DFT results

formula  space group  case  functional  result
MgBi2O6  P42/mnm  -1% biaxial strain in the (001) plane  PBEsol  energy relative to the unstrained structure 1.661 meV per atom; average in-plane stress (tensile positive) -2.101 GPa
W  Pm-3n  +1% uniaxial strain along [110], other dimensions held  EAM (force field)  energy relative to the unstrained structure 1.392 meV per atom; stress along the uniaxial loading direction (positive for tension) 2.974 GPa
SnLiCsBr4Cl2  C2  -3% biaxial strain in the (001) plane, other dimensions held  PBEsol  energy relative to the unstrained structure 6.351 meV per atom; average in-plane stress (tensile positive) -1.056 GPa
intermetallic MgZrIrIn  F-43m  +1.5% biaxial strain in the (001) plane  r2SCAN  energy relative to the unstrained structure 2.880 meV per atom; average in-plane stress (tensile positive) 1.767 GPa